When Al5 As4 Sb1 (I4̄m2, tetragonal) ((001) biaxial strain, ε∥ = +1%, ε⊥ = 0) is calculated with DFT (PBEsol), the frequency of the lowest Γ-point optical mode (negative values denote imaginary frequencies) is 58.25 cm^-1. We ran PET-OMat-S (machine-learned potential) on Bi1 I1 Na1 P1 (R3m, rhombohedral) and found that its frequency of the lowest Γ-point optical mode (negative values denote imaginary frequencies) is 49.99 cm^-1. When Fe9CoPd2 (P4/mmm) is calculated with EAM (force field), the frequency of the lowest Γ-point optical mode (negative values denote imaginary frequencies) is 104.6 cm^-1. We ran PET-OMat-S (machine-learned potential) on Ti₃AlC (titanium aluminum carbide) (Pm3̄m, cubic) and found that its frequency of the lowest Γ-point optical mode (negative values denote imaginary frequencies) is 225.9 cm^-1.